Calculated properties

[r2SCAN on r2SCAN+rVV10 geometries] a-Nb₂O₅, one He atom, at the bottleneck of one simulation cell, within a ring of 6 Nb and 6 O, centered 1.95 Å from the nearest atom of the unperturbed glass, shortest contact He···O 2.25 Å (remark: not checked against measurements; a learned potential made the glass): barrier to permeation (highest point of the easiest path through the glass, relative to the free gas) = 0.58 eV, barrier to diffusion (highest point of the easiest path through the glass, relative to the lowest site) = 0.58 eV
[r2SCAN+rVV10] an O vacancy near the interface of orthorhombic HfO2(100) on amorphous SiO2, 0.7 Å into the orthorhombic HfO2 from interface 1, total charge 0, reaction: among the atoms of the O vacancy + H2, a step that breaks O-Si and forms Hf-O and Hf-H (remark: one path at one site in one model; the start was held apart, and is no minimum; not checked against measurements): reaction energy (final less initial state) = -1.20 eV
[r2SCAN+rVV10] P-doped wurtzite Al₀.₇₅Sc₀.₂₅N (4.17% anion substitution), unstressed, disorder represented by a single Al₃₆Sc₁₂P₂N₄₆ quasirandom cell: mean Born effective charge of P (perpendicular to c) = -1.96 e, mean Born effective charge of P (along c) = -2.57 e
[DFT (r2SCAN)] regular O atom near the a-Al₂O₃/a-InGa₃Zn₂O₈ interface, 1.2 Å into the amorphous Al2O3 from interface 2, total charge +1, reaction: O-H → H on another O, sought towards the channel's middle (remark: one path at one site in one model; not checked against measurements): forward barrier = 0.88 eV
[hybrid DFT (HSE06)] polar orthorhombic (Pca21) HfO2 with Mg on 6.25% of the cation sites and compensating vacancies on 3.12% of the O sites, stress-free, one quasi-random Hf30Mg2O62 cell (remark: not checked against measurements): Hill bulk modulus = 210 GPa, Hill shear modulus = 104 GPa
[rev-vdW-DF2] antiparallel bilayer of MoSi2N4 midway between AbBcBbA BaAcAaB and AbBcBbA CbBaBbC stacking, sites labeled bottom to top, uppercase for anions and lowercase for cations (remark: not checked against measurements; sensitive to the choice of valence shells): energy relative to AbBcBbA BaAcAaB stacking = 31.33 meV per unit cell, interlayer spacing between the facing atomic planes = 3.086 Å
[PBEsol on HSE06 geometries] Si₄O₅N₂/Si(001) stack, N vacancy (charge -1; 3.0 Å into the amorphous Si4O5N2 from the interface; nearest its centre are O at 0.2 Å, Si at 1.7 Å and Si at 1.8 Å) in a stack (remark: atoms' shifts narrowly missed their lab check; one small model of the interface; atoms move off their sites): initial-state O 1s binding-energy shift caused by the defect (one atom 2.8 Å from the defect's centre, the lower in value of 2 sorts there) = -0.27 eV, initial-state O 1s binding-energy shift caused by the defect (one atom 2.8 Å from the defect's centre, the higher in value of 2 sorts there) = -0.21 eV, initial-state N 1s binding-energy shift caused by the defect (one atom 2.8 Å from the defect's centre) = -0.39 eV, initial-state Si 2p binding-energy shift caused by the defect (one atom 2.9 Å from the defect's centre) = -0.36 eV, initial-state O 1s binding-energy shift caused by the defect (one atom 3.0 Å from the defect's centre) = -0.27 eV, initial-state Si 2p binding-energy shift caused by the defect (one atom 3.0 Å from the defect's centre) = 0.01 eV
[ωB97M-V with measured sublimation enthalpies and rev-vdW-DF2's formation energy of the solid] reaction 1/2 [CoCl2]2(g) + SiCl4(g) + 3 H2(g) → CoSi(s) + 6 HCl(g) (remark: this method missed its lab check): reaction enthalpy at 298 K = 1.59 eV
[optB88-vdW//rev-vdW-DF2] atomic C on N-precovered Rh(111) (6.0 N/nm²), cell cross-section 1.01 nm^2 (remark: the same calculation in rev-vdW-DF2 missed its lab check on clean surfaces; the layer has a lower arrangement that the search missed): formation energy (against CH4(g) and H2(g)) = 2.28 eV, change in adsorption energy from the clean surface (positive if weaker) = 0.81 eV
[r2SCAN+rVV10 on rescaled rev-vdW-DF2 geometries] Ta-substituted RuAl(100) (Al-terminated, one Al → Ta, site depth 5.8 Å) (remark: the same calculation in rev-vdW-DF2 missed its lab check on pure metals): substitution energy (Ta taken from solid Ta, Al returned to solid Al) = -0.57 eV
[DD-r2SCAN] α-quartz silicon(IV) oxide (P3₂21), Oᵢ-Hᵢ complex, ground-state configuration in each charge state (remark: not checked against measurements): relaxation volume (charge -1, Fermi level at the valence band top) = 22.1 Å³, relaxation volume (charge -1, Fermi level at the conduction band bottom) = 1.5 Å³, slope of the formation energy with tensile biaxial strain in the (001) plane (charge -1, Fermi level at the valence band top) = -84 meV/%, slope of the formation energy with tensile strain under uniaxial stress along [100] (charge -1, Fermi level at the valence band top, minimum over orientations) = -50 meV/%, slope of the formation energy with tensile strain under uniaxial stress along [100] (charge -1, Fermi level at the valence band top, maximum over orientations) = -8 meV/%
[PBEsol + Boltzmann transport with electron-phonon scattering] CrB-type vanadium monoboride, cell edges c, a, b in order of increasing length (remark: the same calculation in r2SCAN missed its lab check): phonon-limited resistivity at 295 K (along a) = 11.7 μΩ cm, phonon-limited resistivity at 295 K (along b) = 7.74 μΩ cm, phonon-limited resistivity at 295 K (along c) = 7.91 μΩ cm, phonon-limited resistivity at 295 K (from the conductivity's mean over directions) = 8.80 μΩ cm, electron mean free path at 295 K, as ρλ over the phonon-limited resistivity = 14.5 nm
[rev-vdW-DF2] CH₃CHCH₂/Mo(111): zero-point energy change on adsorption = -0.04 eV, net Bader charge on the adsorbate = -0.74 e, work function change on adsorption (one adsorbate per 1.2 nm²) = -0.31 eV, highest harmonic wavenumber of the adsorbate = 2985 cm-1
[HSE06 + Boltzmann transport with a constant relaxation time] Sc2Ni2Sn (P4/mbm), r2SCAN structure (remark: the same calculation in r2SCAN missed its lab check on Hall coefficients for a constant mean free path; the mean Hall coefficient's sign depends on the scattering that is assumed; so anisotropic that a polycrystal's value can lie far from the mean): ordinary weak-field Hall coefficient at 295 K (negative if electron-like) (field along a) = 1.93 ×10⁻¹⁰ m³/C, ordinary weak-field Hall coefficient at 295 K (negative if electron-like) (field along c) = -5.53 ×10⁻¹⁰ m³/C, ordinary weak-field Hall coefficient at 295 K (negative if electron-like) (averaged over directions) = -0.555 ×10⁻¹⁰ m³/C
[HSE06-D3(BJ)//r2SCAN+rVV10 with a CCSD(T) cluster correction] slab of Si(111) whose top-layer atoms are each capped with one H, etch step (*Si)SiF3 + HCl(g) → *SiH + SiClF3(g) (HCl breaking the last Si-Si back bond), supercell cross-section 1.15 nm² (remark: r2SCAN+rVV10 missed its lab check on barriers): activation barrier (from the adsorbed state) = 2.02 eV, transition-state energy (relative to the separated reactants) = 1.83 eV, reverse barrier (from the adsorbed products) = 2.69 eV, overall barrier (largest rise from any state to a later one, desorption included) = 2.02 eV
[ωB97X-D3(BJ)] gaseous TaF5(py)⁻, doublet, anion of: pentafluoro(pyridine)tantalum: zero-point energy = 2.698 eV
[r2SCAN with HSE06 band edges] tetragonal lead(II) titanate, Cr_Ti (remark: less sure for a partly filled d or f shell; the host's gap is unsure; this method missed its lab check): transition level above valence band (+1/0) = 0.94 eV, transition level below conduction band (+1/0) = 2.12 eV, transition level above valence band (0/-1) = 1.33 eV, transition level below conduction band (0/-1) = 1.73 eV
[DD-PBE0] N_O defect in a-In-Ga-Zn-O with a cation ratio of In:Ga:Zn = 3:1:1, mean across sites (remark: a learned potential made the glass; not checked against measurements, and a related check on crystals missed; a single hole may be bound too weakly): transition level below conduction band (+1/0) = 0.79 eV, transition level below conduction band (0/-1) = 0.80 eV, transition level above valence band (+1/0) = 2.22 eV, transition level above valence band (0/-1) = 2.21 eV
[DFT (r2SCAN)] Cu interstitial in a-SiBCN with 8% H, charge state +1, EF at midgap, averaged over the lowest-energy site of each cell (remark: not checked against measurements; the glass is a bond-switching model; the guest binds to a flaw of the glass in some cells; the glass settled further in some cells): solution energy (against bulk Cu) = 0.75 eV, solution energy (against a free Cu atom) = -3.15 eV
[harmonic transition-state theory on optB88-vdW//rev-vdW-DF2] surface reaction AlH(CH₃)₂Br* + TiBr₃* ⟶ Al(CH₃)₂Br* + TiHBr₃* on the Al-terminated Al₃Ti(110) slab (remark: the same calculation in rev-vdW-DF2 missed its lab check on barriers; an adsorbate has partly split; the path may rise further; only an estimate, as no saddle converged; further bonds break past the saddle): log10 of the backward rate constant in s⁻¹ (300 °C, per site at unit coverages) = 5.7
[RPBE at r2SCAN's lattice] carbon (C) (Fd-3m), Hᵢ-Be_C complex, charge -1, Cs symmetry, local vibrational mode: the 2nd highest of 3: harmonic wavenumber = 1881 cm-1
[RPBE at r2SCAN's lattice] beta-trisilicon tetranitride (P6₃/m), Hᵢ-Mg_Si complex, charge 0, Cs symmetry, local vibrational mode: the 3rd highest of 3 found about its light atoms, mostly of atoms other than the defect's H, in a phonon gap (remark: its lab check passed, but had no case like this; may lie within the host's longitudinal optical band): harmonic wavenumber = 759 cm-1
[r2SCAN with semicore states] amorphous In-Ga-Zn oxide (In:Ga:Zn = 3:1:2), O atom (bonded to 2 In and 1 Ga at 1.81 to 2.08 Å), defect-free, quenched sample 4 (remark: such values missed their lab check; a learned potential made the glass): quadrupole coupling C_Q of ¹⁷O = 4.29 MHz
[ωB97X-D3(BJ)] gaseous Zr(OSiH2OSiH2OH)(N(CH3)2)3 (remark: a species has a lower, rearranged form): dipole moment = 4.24 D
[rev-vdW-DF2] reaction HCl* + O* → OH* + Cl* on Ni/Si-terminated NiSi(111) precovered with 10.4 O per nm², cell cross-section 1.16 nm^2 (remark: this method missed its lab check on clean surfaces' barriers; the surface itself rearranges; the layer rearranges into a lower form than its reference; an adsorbed state may be short-lived; the layer has a lower arrangement that the search missed; the layer rearranges into a higher form than its reference, and a lower one may exist; the search may have missed a lower arrangement of the layer; may include a further rebuilding of the surface; the top lies below the separated reactants or products): reverse activation barrier from the separately adsorbed products = 0.56 eV
[B3LYP-D4/C-PCM] intermediate in the aqueous cleavage of the B-O bond of B(OH)2-OSi(OH)3 (a cluster model of borosilicate glass) by OH⁻, 3 further explicit waters, etchant at 1 mol/L, associative path; at this point: adduct: B-O distance (bond to the leaving group) = 1.471 Å
[HSE06-D3//r2SCAN+rVV10] HfCp(NMe2)3 adsorbed on bare amorphous InGaZnO4, associative (non-dissociative) adsorption at 0.86 nm⁻² (remark: not checked against measurements; one small patch, and a learned potential made the glass): adsorption energy (negative if bound) = -3.53 eV
[DD-RSH-CAM] cubic gallium monophosphide, Fᵢ: distance from the F atom to its nearest neighbour, P (charge +1) = 1.67 Å
[rev-vdW-DF2 on r2SCAN+rVV10 geometries] porous organosilicate glass (SiCOH) with two methyl groups to three Si (modelled as Si27C18O45H54), one H2O molecule, at one cell's lowest site, centred 2.37 Å from the nearest atom of the undisturbed glass, closest contact H to O 2.02 Å (remark: not checked against measurements; the glass is a bond-switching model): solution energy (from the free gas, negative if bound) = -0.45 eV
[HSE06 on r2SCAN geometries] amorphous In-Ga mixed oxide with a molar In-to-Ga ratio of 1:5, Ga atom (bonded to 4 O at 1.82 to 1.88 Å) (the highest in coupling of 3 such), quenched sample no. 1, free of defects (remark: such values missed their lab check; a learned potential made the glass): quadrupole coupling C_Q of ⁷¹Ga = -9.6 MHz
[a mean-field microkinetic model on optB88-vdW//rev-vdW-DF2 (worse than guessing on published processes)] ABC-type thermal ALD of Ru on Ru(0001) (A = [RuCl₂(CO)₃]2, B = O₂, C = H₂), doses: 10 Pa for 2 s then 100 Pa for 10 s then 100 Pa for 10 s, with 5 s purges (remark: this model missed its lab check; the model has no sink for the precursor's carbon, so any that stays limits growth): lowest temperature of the ALD window (scanned from 50 to 400 °C) = 175 °C
[DFT (r2SCAN)] non-polar orthorhombic (Pbcn) HfO2 with Ce on 6.25% of the cation sites, with the dopants filling adjacent cation planes in turn, normal to the polar phase's c axis, variable-cell relaxation to zero stress, Hf₃₀Ce₂O₆₄ supercell: shortest edge of the pseudocubic cell = 4.944 Å, middle edge of the pseudocubic cell = 5.240 Å, longest edge of the pseudocubic cell = 5.737 Å